Computed values

formula  case  method  remark  relative energy (wurtzite phase = 0) [meV per formula unit]
cubic (B1) Al0.75Sc0.25N with 2.08% cation-site Be and 2.08% anion-site O substitution  stress-free, one quasi-random Al35Sc12BeN47O cell  r²SCAN  the same calculation in r2SCAN+rVV10 missed its lab check  209.2
h-BN-like ZnS with 33.3% Cd substitution on the cation sublattice, layers constrained to be planar  stress-free, one quasi-random Zn32Cd16S48 cell  r2SCAN+rVV10  not checked against measurements  288.9
zinc blende Al0.75Sc0.25N with Be on 8.33% of the cation sites and O on 8.33% of the anion sites  stress-free, one quasi-random Al32Sc12Be4N44O4 cell  HSE06 on r2SCAN+rVV10 geometries  not checked against measurements  104.0
GaN, layered hexagonal, buckling suppressed by constraint, cation-site dopants Be (8.33%) and Hf (8.33%)  stress-free, one quasi-random Ga40Be4Hf4N48 cell  r²SCAN  not checked against measurements  369.5